Computed values

Task: estimate the r2SCAN+U result for the (010) surface of NaAg3Bi2Ni4V6O24 in P-1, triclinic (remark: perhaps lowered by a distortion).
Answer: surface energy σ 0.60 J/m²

Task: estimate the DFT (r2SCAN) result for the (0001) surface of SrCo2Ga3Al6 in P6/mmm, hexagonal (NSP calculation).
Answer: surface energy σ 1.35 J/m²

Task: estimate the DFT (r2SCAN) result for the (10-1) surface of In8Sn2O15 in C2/c.
Answer: surface energy σ 0.73 J/m²

Task: estimate the r2SCAN+rVV10 result for the (10-11) surface of AlBPN in R3m, rhombohedral (remark: may be polar).
Answer: surface energy σ 2.10 J/m²

Q: What does DFT (r2SCAN) give for the (10-11) surface of Tl6TeO12 in R-3?
A: The surface energy σ is 0.73 J/m².

Task: estimate the DFT (r2SCAN) result for the (110) surface of lithium magnesium orthosilicate in I-4, tetragonal.
Answer: surface energy σ 1.60 J/m²

Task: estimate the DFT (r2SCAN) result for the (110) surface of Pr2BC2 in C2/m.
Answer: surface energy σ 0.97 J/m²

Q: What does DFT (r2SCAN) give for the (110) surface of Na2AlTaO5 in Cc, monoclinic?
A: The surface energy σ is 1.26 J/m².

Task: estimate the r2SCAN+rVV10 result for the (11-1) surface of Cs2Sn2Te5 in C2/c.
Answer: surface energy σ 0.21 J/m²

Q: What does DFT (r2SCAN) give for the (11-26) surface of sodium tantalum oxide in R-3c, rhombohedral?
A: The surface energy σ is 1.26 J/m².

Task: estimate the DFT (r2SCAN) result for the (11-21) surface of ruthenium monosulfide in P6_3/mmc, hexagonal.
Answer: surface energy σ 0.45 J/m²

Q: What does DFT (r2SCAN) give for the (20-1) surface of PtZn4 in Cm, monoclinic?
A: The surface energy σ is 1.26 J/m².

Task: estimate the DFT (r2SCAN) result for the (100) surface of zinc-blende GeSi (remark: may be polar).
Answer: surface energy σ 1.33 J/m²

Q: What does DFT (r2SCAN) give for the (02-21) surface of Fe2Ni in P-3m1, trigonal?
A: The surface energy σ is 2.38 J/m².

Task: estimate the DFT (PBEsol) result for the (211) surface of NaCl-type germanium arsenide.
Answer: surface energy σ 0.68 J/m²

Q: What does DFT (r2SCAN) give for the (001) surface of potassium metal in P6_3/mmc, hexagonal (differently terminated) (remark: perhaps lowered by a distortion)?
A: The surface energy σ is 0.15 J/m².
As measured, K (bcc, Im-3m) has a mean surface energy of 0.149 J/m².

Q: What does DFT (r2SCAN) give for the (110) surface of Ca6CBi2O in Fm-3m, cubic (remark: may be polar)?
A: The surface energy σ is 1.31 J/m².

Q: What does DFT (r2SCAN) give for the (11-20) surface of SrGe8O2 in P-3m1, trigonal?
A: The surface energy σ is 1.04 J/m².

Q: What does r2SCAN+rVV10 give for the (130) surface of TiWO4 in Cmmm, orthorhombic?
A: The surface energy σ is 1.44 J/m².

Task: estimate the DFT (r2SCAN) result for the (031) surface of GdTaO3 in Amm2, orthorhombic (remark: may be polar).
Answer: surface energy σ 1.55 J/m²

Q: What does DFT (r2SCAN) give for the (001) surface of Mo5Si2As in I4/mcm, tetragonal?
A: The surface energy σ is 1.33 J/m².

Q: What does r2SCAN+rVV10 give for the (302) surface of HgTe2 in Pa-3?
A: The surface energy σ is 0.24 J/m².

Task: estimate the DFT (r2SCAN) result for the (11-21) surface of LuBO3 in P63/m.
Answer: surface energy σ 1.31 J/m²

Task: estimate the r2SCAN+rVV10 result for the (40-1) surface of ZrSn2Se4 in C2/m, monoclinic.
Answer: surface energy σ 0.19 J/m²